Calculated properties

AgRh<sub>2</sub>Ge in P4/mmm, No. 123 by DFT-PBEsol -> lowest optical-branch frequency at the BZ center (negative for an imaginary mode) 49.22 1/cm
Ga7PSb6 in I-4m2 by DFT-PBEsol -> lowest optical-branch frequency at the BZ center (negative for an imaginary mode) 36.67 1/cm